Simulation summary

At the r2SCAN+rVV10 level, NH4H2PO3 (space group P21/c) shows a bulk-to-shear modulus ratio of 1.82, a longitudinal elastic wave velocity (vl) of 4.41 km s⁻¹, a transverse speed of sound of 2.48 km s⁻¹, a Debye velocity of 2.76 km s⁻¹, a Debye temperature (ΘD) of 404 K and a lower limit of lattice thermal conductivity of 1.3 W/mK. At the DFT-r2SCAN level, LaMgAu4Zn2 (space group R-3m, No. 166) (remark: metallic, and in good metals electrons carry most of the heat) shows a bulk-to-shear modulus ratio of 3.20, a longitudinal elastic wave velocity (vl) of 3.36 km s⁻¹, a transverse speed of sound of 1.58 km s⁻¹, a Debye velocity of 1.78 km s⁻¹, a Debye temperature (ΘD) of 197 K and a lower limit of lattice thermal conductivity of 0.50 W/mK. According to DFT-r2SCAN, Y2IrAgAl4 (space group Amm2, No. 38) (remark: metallic, and in good metals electrons carry most of the heat) has a bulk-to-shear modulus ratio of 1.67, a longitudinal elastic wave velocity (vl) of 5.21 km s⁻¹, a transverse speed of sound of 3.01 km s⁻¹, a Debye velocity of 3.34 km s⁻¹, a Debye temperature (ΘD) of 371 K and a lower limit of lattice thermal conductivity of 0.87 W/mK. According to r2SCAN+rVV10, Ba2Au2Bi3 (space group C2/m, No. 12) (remark: metallic, and in good metals electrons carry most of the heat) has a bulk-to-shear modulus ratio of 2.25, a longitudinal elastic wave velocity (vl) of 2.82 km s⁻¹, a transverse speed of sound of 1.49 km s⁻¹, a Debye velocity of 1.67 km s⁻¹, a Debye temperature (ΘD) of 159 K and a lower limit of lattice thermal conductivity of 0.33 W/mK.